Computed values

Within r2SCAN, CdHgS2 (I-42d) is found to have a lowest zone-center optical phonon frequency (negative if imaginary) of 28.58 1/cm.
triclinic NaICl (P1) was studied in HSE06, where its heat of formation equals -1.16 eV per atom.